At the PBEsol level, Cs<sub>2</sub>S<sub>5</sub> (space group No. 12) shows a bulk modulus of 20 GPa. In experiments on MgO (periclase, Fm-3m) at ambient pressure, the bulk modulus is 160 GPa (isothermal). According to AFQMC, MgO (space group Pm-3m) (at 16 GPa) has a bulk modulus of 217 GPa. At the PET-OMat-S (machine-learned potential) level, ordered Pt<sub>2</sub>Si<sub>0.5</sub>Ge<sub>0.5</sub> (space group No. 31) shows a bulk modulus of 165 GPa. According to PBEsol, WCu2Zn (space group P4/mmm) has a bulk modulus of 188 GPa. At the PBEsol level, Ru<sub>2</sub>CuNiAl<sub>4</sub> (space group No. 99) shows a bulk modulus of 179 GPa. At the r2SCAN level, Zn<sub>2</sub>HfSiO<sub>6</sub> (space group No. 146) (remark: doubtful: two programs disagree under PBEsol) shows a bulk modulus of 230 GPa. According to PET-OMAD-S (machine-learned potential), Sr<sub>2</sub>Mg<sub>2</sub>SiGe (space group No. 46) has a bulk modulus of 41 GPa. At the MACE-MPA-0 (machine-learned potential) level, MgCd<sub>4</sub>Zn<sub>3</sub>S<sub>8</sub> (space group No. 156) shows a bulk modulus of 56 GPa. According to PBEsol, Hf<sub>2</sub>O (space group No. 164) has a bulk modulus of 193 GPa. At the PET-OMAD-S (machine-learned potential) level, Ag<sub>3</sub>TeSe<sub>4</sub> (space group No. 221) (C2/m order with 50% unlike pairs) shows a bulk modulus of 83 GPa. At the SevenNet-0 (machine-learned potential) level, Mn3Ni2 (space group P4/mmm) shows a bulk modulus of 168 GPa. According to PBEsol, SrCaCu<sub>4</sub>O<sub>6</sub> (space group No. 11) has a bulk modulus of 61 GPa. According to SevenNet-l3i5 (machine-learned potential), Hf<sub>5</sub>MoRu<sub>4</sub> (space group No. 123) has a bulk modulus of 194 GPa. At the PBEsol level, Ti2Ir2Co2MgGa (space group P-4m2) shows a bulk modulus of 202 GPa. At the r2SCAN level, PtAl (space group No. 166) (on the lattice of PtCu) shows a bulk modulus of 280 GPa. At the PET-OMat-S (machine-learned potential) level, Y<sub>2</sub>Fe<sub>8</sub>SiGe (space group No. 71) shows a bulk modulus of 108 GPa.